Computed values

Ca2Ni3PdGe4 in P-4m2
functional: r2SCAN meta-GGA
n(Ni 3d) per atom summed over filled states: 8.9
occupied Ni 3d band centre relative to E_F: -2.04 eV
n(Pd 4d) per atom summed over filled states: 9.3
occupied Pd 4d band centre relative to E_F: -3.85 eV
n(Ge 4s) per atom summed over filled states: 1.5
occupied Ge 4s band centre relative to E_F: -8.93 eV

Ca3Ge in Cmcm, no. 63
functional: r2SCAN meta-GGA
n(Ge 4s) per atom summed over filled states: 1.8
occupied Ge 4s band centre relative to E_F: -7.92 eV
n(Ge 4p) per atom summed over filled states: 4.5
occupied Ge 4p band centre relative to E_F: -1.60 eV

V5Rh6Si in Immm, no. 71
functional: r2SCAN meta-GGA
n(V 3d) per atom summed over filled states: 3.8
occupied V 3d band centre relative to E_F: -2.20 eV
n(Rh 4d) per atom summed over filled states: 8.3
occupied Rh 4d band centre relative to E_F: -3.48 eV
n(Si 3p) per atom summed over filled states: 2.9
occupied Si 3p band centre relative to E_F: -4.78 eV

Sr2MnPt4Sn3 in P-4m2, no. 115
functional: r2SCAN meta-GGA
n(Mn 3d) per atom summed over filled states: 5.4
occupied Mn 3d band centre relative to E_F: -3.48 eV
n(Pt 5d) per atom summed over filled states: 9.2
occupied Pt 5d band centre relative to E_F: -3.41 eV
n(Sn 5s) per atom summed over filled states: 1.5
occupied Sn 5s band centre relative to E_F: -7.86 eV

NaZn4P3 in R-3m, no. 166
functional: r2SCAN meta-GGA
n(Zn 3d) per atom summed over filled states: 10
occupied Zn 3d band center relative to the valence band maximum: -7.45 eV
n(P 3p) per atom summed over filled states: 4.8
occupied P 3p band center relative to the valence band maximum: -3.02 eV

TbIrSi in Pnma
functional: r2SCAN meta-GGA
n(Tb 5d) per atom summed over filled states: 2.3
occupied Tb 5d band centre relative to E_F: -2.88 eV
n(Ir 5d) per atom summed over filled states: 8.0
occupied Ir 5d band centre relative to E_F: -3.20 eV
n(Si 3p) per atom summed over filled states: 2.8
occupied Si 3p band centre relative to E_F: -3.69 eV

FeZn in Pmma, no. 51
functional: r2SCAN meta-GGA
n(Fe 3d) per atom summed over filled states: 6.9
occupied Fe 3d band centre relative to E_F: -2.53 eV
n(Zn 3d) per atom summed over filled states: 10
occupied Zn 3d band centre relative to E_F: -7.54 eV

Tm4Os7Ge6 in Im-3m, no. 229
functional: r2SCAN meta-GGA
n(Ge 4p) per atom summed over filled states: 2.8
occupied Ge 4p band centre relative to E_F: -3.49 eV

K3UO4 in P2/c, no. 13
functional: r2SCAN+U
n(O 2p) per atom summed over filled states: 4.8
occupied O 2p band center relative to the valence band maximum: -2.58 eV

Y2RuIrGa in Imm2, no. 44
functional: r2SCAN meta-GGA
n(Ga 4s) per atom summed over filled states: 1.2
occupied Ga 4s band centre relative to E_F: -7.07 eV
n(Ga 4p) per atom summed over filled states: 2.2
occupied Ga 4p band centre relative to E_F: -3.13 eV

InVO(PO4) in P-1, no. 2
functional: r2SCAN+U
n(In 5s) per atom summed over filled states: 0.9
occupied In 5s band center relative to the valence band maximum: -4.40 eV
n(In 5p) per atom summed over filled states: 0.9
occupied In 5p band center relative to the valence band maximum: -4.00 eV
n(V 3d) per atom summed over filled states: 3.1
occupied V 3d band center relative to the valence band maximum: -2.18 eV

YAu2In in P6_3/mmc, no. 194
functional: r2SCAN meta-GGA
n(Y 4d) per atom summed over filled states: 2.1
occupied Y 4d band centre relative to E_F: -2.89 eV
n(Au 5d) per atom summed over filled states: 9.6
occupied Au 5d band centre relative to E_F: -5.08 eV
n(In 5s) per atom summed over filled states: 1.3
occupied In 5s band centre relative to E_F: -6.15 eV

Ag6S2F3 in P-1
functional: r2SCAN meta-GGA
n(Ag 4d) per atom summed over filled states: 9.8
occupied Ag 4d band centre relative to E_F: -3.16 eV
n(S 3p) per atom summed over filled states: 4.8
occupied S 3p band centre relative to E_F: -3.38 eV
n(F 2p) per atom summed over filled states: 5.7
occupied F 2p band centre relative to E_F: -3.67 eV

C4H6CuO5 in Pmn2_1, no. 31
functional: r2SCAN+rVV10
n(O 2p) per atom summed over filled states: 4.8
occupied O 2p band center relative to the valence band maximum: -4.28 eV

SrCuZn2 in R3m, no. 160
functional: r2SCAN meta-GGA
n(Cu 3d) per atom summed over filled states: 9.8
occupied Cu 3d band centre relative to E_F: -3.14 eV
n(Zn 3d) per atom summed over filled states: 10
occupied Zn 3d band centre relative to E_F: -7.45 eV

LaFe4B4 in P4_2/n, no. 86
functional: r2SCAN meta-GGA
n(La 5d) per atom summed over filled states: 2.2
occupied La 5d band centre relative to E_F: -3.71 eV
n(La 4f) per atom summed over filled states: 0.2
occupied La 4f band centre relative to E_F: -2.55 eV
n(Fe 3d) per atom summed over filled states: 6.7
occupied Fe 3d band centre relative to E_F: -2.79 eV